Calculated properties

According to DFT (r2SCAN), the (110) surface of Hf3Pd5 (P4/mmm) (7.2 Å film) has an average nearest-neighbor distance ⟨d<sub>NN</sub>⟩ of 2.702 Å, a geometric slab thickness excluding atomic radii of 4.750 Å and a minimum nearest-neighbour distance of 2.660 Å.